DFT results

r²SCAN+rVV10 run on cubic Ga4Sb3As (No. 215), 121Sb Mössbauer spectrum finished: isomer shift (IS) at the Sb site relative to InSb = 0.84 mm/s, Sb quadrupole coupling constant = 1.16 mm/s, electric field gradient V_zz at Sb = -2.65 ×10²¹ V/m², asymmetry parameter of the electric field gradient at Sb = 0.00
r²SCAN run on orthorhombic Sr3MgPt3 (No. 63) finished: R(450 nm) = 35 %, R(550 nm) = 41 %, R(633 nm) = 49 %, R(650 nm) = 50 %
r²SCAN run on monoclinic Y3Cu3Ga8 (No. 12) finished: heat of formation = -0.51 eV/atom
r²SCAN+U run on Na4CuMo3O12 (P-1) finished: energy above the convex hull = 13 meV/atom, density = 3.73 g/cm3
r²SCAN+rVV10 run on triclinic MgRu2O8 (No. 1) finished: magnetization = 0.13 T
r²SCAN run on tetragonal TaCuZn (No. 107) finished: B_0 = 165 GPa
r²SCAN+U run on cubic Sr2NiRuO6 (No. 225) finished: ω_p = 1.77 eV, √⟨v_F²⟩ = 1.89 ×10⁵ m/s, interconnect figure of merit ρλ = 30.4 ×10⁻¹⁶ Ω m², current spin polarisation P = 100 %
r²SCAN run on orthorhombic BaAlF5 (No. 19) finished: average Ba Bader charge = 1.76 e, average Al Bader charge = 2.64 e, average F Bader charge = -0.88 e
r²SCAN run on orthorhombic Ba2Zn3 (No. 71) finished: mean Bader atomic volume of barium = 32.6 Å3, mean Bader atomic volume of zinc = 27.9 Å3
r²SCAN run on tetragonal NiAuZn2 (No. 139) finished: V/N = 13.6 Å3/atom
r²SCAN run on CoIrS4 (P21/c) finished: shear modulus of elasticity = 97.3 GPa, elastic modulus = 236 GPa, Poisson ratio = 0.21, density = 7.02 g/cm3, inverse volume compressibility = 137 GPa, universal anisotropy = 0.33
r²SCAN run on rhombohedral Cu3Rh3Se8 (No. 166) finished: mean Bader atomic volume of copper = 14.0 Å3, mean Bader atomic volume of rhodium = 15.2 Å3, mean Bader atomic volume of selenium = 23.2 Å3
r²SCAN+U run on tetragonal LiBiCu2F8 (No. 97) finished: heat of formation = -2.31 eV/atom
r²SCAN run on tetragonal TiV5Mo2 (No. 139) finished: interband ε_2 at 0.5 eV = 77, interband ε_2 at 0.75 eV = 50, interband ε_2 at 1 eV = 39, interband ε_2 at 1.25 eV = 26, interband ε_2 at 1.5 eV = 23, interband ε_2 at 2 eV = 22
r²SCAN+rVV10 run on monoclinic TaOBrCl2 (No. 12) finished: electron effective mass m* = 1.90 mₑ
r²SCAN run on trigonal TaW2 (No. 164) finished: real part ε_1 of the complex permittivity for 633 nm light = -2.4, imaginary permittivity ε″ at 633 nm = 23